First-principles data

SnSi2 (C2/m, No. 12), uniaxial strain ∥ [001]: -1% by MACE-MPA-0 (machine-learned potential) → strain energy Es 0.610 meV per atom, uniaxial stress σ (positive in tension) -0.805 GPa
CdZnO2 (P3m1, No. 156), uniaxial strain ∥ [0001]: -1% by PBEsol → strain energy Es 0.481 meV per atom, uniaxial stress σ (positive in tension) -1.074 GPa